InB2Sb3(100) surface [#44], 7.9-Å-thick slab by DFT-PBE -> valence band maximum below the vacuum level 4.57 eV
AlGaInSb3(100) surface [#44], 11.1-Å-thick slab by DFT-PBEsol -> valence band maximum below the vacuum level 4.59 eV
half-Heusler PtTiGe(110) surface [#216], 8.3-Å-thick slab by DFT-PBE -> valence band maximum below the vacuum level 4.03 eV
As2Se3, 2D sheet by DFT-PBEsol -> valence band maximum below the vacuum level 5.20 eV
Ge2STe(11-20) surface [#160], 6.0-Å-thick slab by DFT-PBEsol -> valence band maximum below the vacuum level 4.81 eV
trirutile-type TiLi2F6(001) surface, 18.1-Å-thick slab by DFT-PBEsol -> valence band maximum below the vacuum level 8.30 eV
3R-MoSSe [R3m], sheet, 4 layers by SCAN (remark: doubtful) -> valence band maximum below the vacuum level 3.72 eV
ZnMg3O4(110) surface [#123], 10.6-Å-thick slab by DFT-PBEsol -> valence band maximum below the vacuum level 4.82 eV
diaspore (HAlO2) [#62], (010) face, 4.3-Å-thick slab by WC -> valence band maximum below the vacuum level 8.43 eV
GeBiSbTe4 [#160], 2D sheet, 1-layer by r²SCAN+rVV10 (remark: doubtful) -> valence band maximum below the vacuum level 5.13 eV
diamond (C), (111) face, 12.3 Å layer with hydrogen surface passivation by PW91 -> valence band maximum below the vacuum level 3.62 eV
PtK2H4(100) surface [#139], 14.2-Å-thick slab by BLYP -> valence band maximum below the vacuum level 4.74 eV
Al2PAs [R3m], (11-20) surface, 7.9 Å film by PBE+D3(BJ) -> valence band maximum below the vacuum level 5.37 eV
Zn2STe [P3m1], (11-20) surface, 6.1 Å film by DFT-PBEsol -> valence band maximum below the vacuum level 5.63 eV
orthorhombic ZnGeN2(100) surface, 8.2-Å-thick slab by HSE06@PBE -> valence band maximum below the vacuum level 6.44 eV
BiSb5Te9 [#8], 2D sheet, 1-layer by r²SCAN+D3(BJ) -> valence band maximum below the vacuum level 5.12 eV